Calculated properties

Nd7ThB48 (Pm-3m) / DFT (r2SCAN) / density: 5.20 g/cm³ / energy above competing phases: 1 meV/atom / states at Fermi level: 0.12 per eV per atom
ordered Sn0.5Ge0.5Te (R3m) / DFT (r2SCAN) / density: 5.63 g/cm³ / energy above competing phases: 11 meV/atom / cohesive energy: 3.07 eV/atom
BaAgCrTeO6 (R3) / DFT (r2SCAN) / density: 7.05 g/cm³ / cohesive energy: 4.45 eV/atom
indium monosulfide (InS) (C2/m) / DFT (r2SCAN) / density: 4.89 g/cm³ / energy above competing phases: 16 meV/atom / cohesive energy: 3.37 eV/atom [observed: InS (Pnnm): density = 5.18 g/cm³]
BaRhGeH (P4/nmm) / DFT (r2SCAN) / density: 6.26 g/cm³ / energy above competing phases: 5 meV/atom / cohesive energy: 4.17 eV/atom / states at Fermi level: 0.20 per eV per atom
InAsSe3 (Pnma) / r2SCAN+rVV10 / density: 5.28 g/cm³ / energy above competing phases: 55 meV/atom / cohesive energy: 3.11 eV/atom
ZnGa3Al3 (R3) / DFT-PBEsol / density: 5.13 g/cm³ / energy above competing phases: 34 meV/atom / states at Fermi level: 0.35 per eV per atom
Ag3SnGe4P6 (I-42m) / DFT (r2SCAN) / density: 5.27 g/cm³ / energy above competing phases: 32 meV/atom / cohesive energy: 3.44 eV/atom